Calculated properties

Formula & Space group & System & Method & Remark & Result \\
\hline
RhBr3 & C2/m & - & r²SCAN+D3(BJ) & - & electron effective mass 1.08 m_e \\
Ti8Ir2Ga(110) & C2/m, No. 12 & 12.3 Å thick film & HSE06 & doubtful: it includes the strain energy of another functional's geometry & surface energy 2.14 J/m2 \\